Calculated properties

Within HSE06, B on Sb's site in AlSb (space group F-43m) is found to have a d$_{NN}$(B–Al) at q = -2 of 2.13 Å and an off-center displacement of B (charge state -2) of 0.03 Å. The point defect B$_\text{As}$ in AlAs was studied in r²SCAN, where its d$_{NN}$(B–Al) at q = 0 equals 2.15 Å, its off-center displacement of B (charge state 0) equals 0.03 Å, its d$_{NN}$(B–Al) at q = -1 equals 2.13 Å, its off-center displacement of B (charge state -1) equals 0.07 Å, its d$_{NN}$(B–Al) at q = -2 equals 2.08 Å and its off-center displacement of B (charge state -2) equals 0.02 Å. Within HSE06, the point defect B$_\text{O}$ in MgAl$_{2}$O$_{4}$ spinel (remark: this charge state isn't settled) is found to have a d$_{NN}$(B–Al) at q = 0 of 2.15 Å, an off-center displacement of B (charge state 0) of 0.26 Å, a d$_{NN}$(B–Al) at q = -1 of 2.05 Å, an off-center displacement of B (charge state -1) of 0.19 Å, a d$_{NN}$(B–Al) at q = -2 of 1.99 Å and an off-center displacement of B (charge state -2) of 0.15 Å. B on O's site in YAG (Y3Al5O12) (space group Ia-3d) was studied in DD-RSH-CAM (remark: this charge state isn't settled), where its d$_{NN}$(B–Al) at q = -2 equals 1.94 Å, its off-center displacement of B (charge state -2) equals 0.15 Å, its d$_{NN}$(B–Al) at q = -3 equals 1.92 Å and its off-center displacement of B (charge state -3) equals 0.37 Å.